Within PBEsol, niobium-site hafnium in NbSi6Ta2 (C222) (1-in-4 replacement) is found to have a density of states N(E) averaged over approximately E_F ± 0.4 eV of 0.304 states/eV per atom.
Within LDA, AgAu4In5 (Pm) is found to have a density of states N(E) averaged over approximately E_F ± 0.4 eV of 0.320 states/eV per atom.
Within LDA, AlC2TaTi2 (P6_3/mmc) is found to have a density of states N(E) averaged over approximately E_F ± 0.4 eV of 0.351 states/eV per atom.
Within GFN1-xTB (tight binding), carbon-site boron in CSi3 (C2/m) (x_B = 12.5%) is found to have a density of states N(E) averaged over approximately E_F ± 0.4 eV of 0.129 states/eV per atom.
Silicon-site antimony (site 5 of 5) in CSi5 (P-6m2) (1-in-30 replacement) was studied in SCAN, where its density of states N(E) averaged over approximately E_F ± 0.4 eV equals 0.146 states/eV per atom.
Within TPSS, S3SeWZr (P3m1) is found to have a density of states N(E) averaged over approximately E_F ± 0.4 eV of 0.253 states/eV per atom.
Within PBEsol, silicon-site iron (site 4 of 7) in C6Ge2Si7Sn (Pm) (1-in-14 replacement) is found to have a density of states N(E) averaged over approximately E_F ± 0.4 eV of 0.183 states/eV per atom, a spin polarization P close to the Fermi level of -39.21 %, a total spin moment per cell of 2.558 Bohr magnetons and a largest on-site spin moment of 1.986 Bohr magnetons.
Within rSCAN, BaPt5 (P6/mmm) is found to have a density of states N(E) averaged over approximately E_F ± 0.4 eV of 0.680 states/eV per atom.
Within optB88-vdW, ordered Zr0.5Ti0.5N (R-3m) is found to have a density of states N(E) averaged over approximately E_F ± 0.4 eV of 0.418 states/eV per atom.
Within PBEsol, ordered Cu2Sb0.75As0.25 (P4mm) is found to have a density of states N(E) averaged over approximately E_F ± 0.4 eV of 0.304 states/eV per atom.
ordered Sn0.3125Ge0.6875 (Pmm2) was studied in RPBE+D3, where its density of states N(E) averaged over approximately E_F ± 0.4 eV equals 0.058 states/eV per atom.
In substituting for Mg in MgAl3B8 (P6/mmm) (1 in 4) was studied in optB86b-vdW (remark: doubtful: the k-mesh, or the interpolation on it, may be too coarse), where its density of states N(E) averaged over approximately E_F ± 0.4 eV equals 0.119 states/eV per atom.
A neutral V vacancy in TiVGe2Si2 (F222) (36-atom cell) was studied in PBEsol, where its density of states N(E) averaged over approximately E_F ± 0.4 eV equals 0.407 states/eV per atom.
Within r²SCAN, a neutral native cobalt interstitial in face-centered cubic cobalt metal (27-atom simulation cell) is found to have a density of states N(E) averaged over approximately E_F ± 0.4 eV of 0.803 states/eV per atom, a spin polarization P close to the Fermi level of -68.12 %, a total spin moment per cell of 49.33 Bohr magnetons and a largest on-site spin moment of 1.907 Bohr magnetons.
Ba4NbO12TiZr2 (I4/mmm) was studied in PBEsol+U (remark: doubtful), where its density of states N(E) averaged over approximately E_F ± 0.4 eV equals 0.176 states/eV per atom.
Sb substituting for Ge in A15 Nb3Ge (Pm-3n) (25% Sb) was studied in PBE (remark: doubtful), where its density of states N(E) averaged over approximately E_F ± 0.4 eV equals 0.901 states/eV per atom.
Niobium-site tantalum (site 4 of 4) in ordered NbSe1.75Te0.25 (P3m1) (1-in-12 replacement) was studied in LDA (remark: doubtful), where its density of states N(E) averaged over approximately E_F ± 0.4 eV equals 0.734 states/eV per atom.
GeSi2SnV12 (Fm-3) was studied in PBEsol (remark: doubtful), where its density of states N(E) averaged over approximately E_F ± 0.4 eV equals 1.098 states/eV per atom.
Within PW91, Co2FeLi3O6 (C2/m) is found to have a density of states N(E) averaged over approximately E_F ± 0.4 eV of 0.236 states/eV per atom, a spin polarization P close to the Fermi level of -29.40 % and a largest on-site spin moment of 3.923 Bohr magnetons.
A neutral Ru vacancy (site 1 of 3) in Ru5Pt (P-6m2) (under +1.5% of biaxial strain in the (0001) plane, 24-atom cell) was studied in PBEsol, where its density of states N(E) averaged over approximately E_F ± 0.4 eV equals 1.078 states/eV per atom.
Within LDA, Hf2MoN4Nb (P-6m2) is found to have a density of states N(E) averaged over approximately E_F ± 0.4 eV of 0.426 states/eV per atom.
Within rev-vdW-DF2, tellurium-site antimony (next to 3 Mo) in MoNbTe4 (P-6m2) (25% Sb-doped, under +2.4% (0001) epitaxial strain) (remark: doubtful) is found to have a density of states N(E) averaged over approximately E_F ± 0.4 eV of 0.836 states/eV per atom.
Within PBEsol, titanium monosilicide (TiSi) (Cmmm) is found to have a density of states N(E) averaged over approximately E_F ± 0.4 eV of 0.596 states/eV per atom.
SbNbS4 (P-6m2) was studied in PBE+D3(BJ) (remark: doubtful), where its density of states N(E) averaged over approximately E_F ± 0.4 eV equals 0.565 states/eV per atom.
Within SCAN, a neutral native palladium interstitial in L12 LaPd3 (Pm-3m) (32-atom simulation cell) (remark: doubtful) is found to have a density of states N(E) averaged over approximately E_F ± 0.4 eV of 0.262 states/eV per atom.
Within PBE, Sc2ZrAs2Se2 (Pmmm) is found to have a density of states N(E) averaged over approximately E_F ± 0.4 eV of 0.386 states/eV per atom.
Within LAK, the neutral chlorine vacancy in CClLa2 (R-3m) (28-atom simulation cell) is found to have a density of states N(E) averaged over approximately E_F ± 0.4 eV of 0.443 states/eV per atom.
Within PBEsol, aluminum-site gallium in Al2Zn (P-3m1) (12.5% Ga doping, in-plane biaxial strain of -3%, (0001) orientation (pseudocubic {111})) is found to have a density of states N(E) averaged over approximately E_F ± 0.4 eV of 0.316 states/eV per atom.
Titanium-site hafnium (site 3 of 5) in Al10RuTi5 (P4mm) (x_Hf = 10%) was studied in PBEsol, where its density of states N(E) averaged over approximately E_F ± 0.4 eV equals 0.526 states/eV per atom.
Within vdW-DF-cx, a neutral C vacancy (next to 3 Si) in Pt2Si3C3Sn2 (P3m1) (40-atom cell) is found to have a density of states N(E) averaged over approximately E_F ± 0.4 eV of 0.309 states/eV per atom.
Within PBEsol, ordered Sn0.5Ge0.125Si0.375 (R3m) (biaxially strained by +1% in the (0001) plane) is found to have a density of states N(E) averaged over approximately E_F ± 0.4 eV of 0.204 states/eV per atom.
Within r²SCAN, titanium-site scandium (site 2 of 2) in IrPtSi4Ti2 (Pm) (x_Sc = 25%) is found to have a density of states N(E) averaged over approximately E_F ± 0.4 eV of 0.437 states/eV per atom.